First-principles data

H* on Mo(321) precovered with 1.2 PhEt/nm², 1.67 nm² cell, PhEt: ethylbenzene / rev-vdW-DF2 / smallest bond length between H of the adsorbate and Mo of the surface 1.91 Å